Calculated properties

compound	system	method	remark	result
amorphous-phase InGaZnO4	In atom (bonded to 6 O at 2.12 to 2.34 Å), defect-free, quenched sample 8	HSE06 on r²SCAN geometries	such values missed their lab check, which had only other elements; a learned potential made the glass	quadrupole coupling C_Q of ¹¹⁵In 148 MHz
amorphous oxide of In and Ga in the atomic ratio 3:1	In atom (neighbours O at 2.10, 2.10, 2.12, 2.17 and 2.21 Å; nearest metal In at 3.17 Å; 2.52 Å from the defect) at an O vacancy (charge +2; the missing O was bonded to 3 In and 1 Ga; nearest metals Ga at 1.9 Å, In at 2.3 Å, In at 2.5 Å, In at 2.5 Å and In at 3.4 Å)	DFT-r2SCAN	such values missed their lab check, which had only other elements; a learned potential made the glass; includes a lasting rearrangement of the glass	quadrupole coupling C_Q of ¹¹⁵In 304 MHz; field-gradient asymmetry η 0.46
amorphous oxide of In and Zn in the atomic ratio 1:1	In atom (bonded to 5 O and 1 H; to 6 O without the defect; 1.98 Å from the defect) at an O vacancy holding one H (charge +1; as H on metal; the missing O was bonded to 3 In and 1 Zn; nearest metals Zn at 1.9 Å, In at 2.2 Å, In at 2.6 Å, In at 2.7 Å and Zn at 2.7 Å)	DFT-r2SCAN	such values missed their lab check, which had only other elements; a learned potential made the glass	quadrupole coupling C_Q of ¹¹⁵In -115 MHz; field-gradient asymmetry η 0.70
amorphous InGaZnO_x (In/Ga/Zn molar ratio 4/2/3)	In atom (bonded to 5 O; 3.81 Å from the defect) at an O vacancy holding one H (charge +1; as H on metal; the missing O was bonded to 3 In and 1 Zn; nearest metals In at 2.1 Å, In at 2.3 Å, Zn at 2.4 Å, In at 2.7 Å and Zn at 3.1 Å)	LAK on r²SCAN geometries	such values missed their lab check, which had only other elements; a learned potential made the glass	quadrupole coupling C_Q of ¹¹⁵In -174 MHz
amorphous In-Ga-Zn oxide (In:Ga:Zn = 2:1:1)	In atom (bonded to 6 O; 3.76 Å from the defect) at interstitial H (charge +1; as a hydroxyl; nearest metals Zn at 2.5 Å, Ga at 2.5 Å, In at 2.6 Å, Ga at 2.7 Å and In at 2.8 Å)	HSE06 on r²SCAN geometries	such values missed their lab check, which had only other elements; a learned potential made the glass	quadrupole coupling C_Q of ¹¹⁵In -116 MHz
amorphous In2O3	In atom (bonded to 5 O; 2.85 Å from the defect) at interstitial H (charge +1; as a hydroxyl; nearest metals In at 2.6 Å, In at 2.6 Å, In at 2.9 Å, In at 3.0 Å and In at 3.2 Å)	LAK on r²SCAN geometries	such values missed their lab check, which had only other elements; a learned potential made the glass	quadrupole coupling C_Q of ¹¹⁵In -245 MHz
amorphous oxide of In and Ga in the atomic ratio 1:2	In atom (neighbours O at 2.12, 2.15, 2.16 and 2.26 Å; H at 1.77 Å; nearest metal Ga at 2.99 Å; 1.77 Å from the defect) at interstitial H (charge -1; as H on metal; nearest metals In at 1.8 Å, Ga at 1.9 Å, Ga at 3.2 Å, In at 3.3 Å and Ga at 3.7 Å)	LAK on r²SCAN geometries	such values missed their lab check, which had only other elements; a learned potential made the glass; usually not the lowest form at this charge	quadrupole coupling C_Q of ¹¹⁵In -209 MHz; field-gradient asymmetry η 0.55
amorphous InGaZnO_x (In/Ga/Zn molar ratio 5/1/3)	In atom (bonded to 5 O; 3.42 Å from the defect) at an O vacancy (charge +2; the missing O was bonded to 3 In and 1 Ga; nearest metals In at 2.3 Å, In at 2.3 Å, Ga at 2.5 Å, In at 2.6 Å and In at 3.4 Å)	HSE06 on r²SCAN geometries	such values missed their lab check, which had only other elements; a learned potential made the glass	quadrupole coupling C_Q of ¹¹⁵In -397 MHz
amorphous InGaZnO_x (In/Ga/Zn molar ratio 3/1/2)	In atom (bonded to 6 O at 2.05 to 2.48 Å), defect-free, quenched sample 5	r²SCAN with semicore states	such values missed their lab check, which had only other elements; a learned potential made the glass	quadrupole coupling C_Q of ¹¹⁵In -297 MHz
amorphous In-Ga-Zn oxide (In:Ga:Zn = 3:1:1)	In atom (bonded to 5 O at 2.08 to 2.23 Å), defect-free, quenched sample 4	LAK on r²SCAN geometries	such values missed their lab check, which had only other elements; a learned potential made the glass	quadrupole coupling C_Q of ¹¹⁵In 218 MHz
amorphous oxide of In and Zn in the atomic ratio 5:1	In atom (bonded to 6 O at 2.05 to 2.59 Å), defect-free, quenched sample 1	HSE06 on r²SCAN geometries	such values missed their lab check, which had only other elements; a learned potential made the glass	quadrupole coupling C_Q of ¹¹⁵In 263 MHz
amorphous InGaZnO_x (In/Ga/Zn molar ratio 4/1/1)	In atom (bonded to 5 O at 2.07 to 2.17 Å), defect-free, quenched sample 4	LAK on r²SCAN geometries	such values missed their lab check, which had only other elements; a learned potential made the glass	quadrupole coupling C_Q of ¹¹⁵In -199 MHz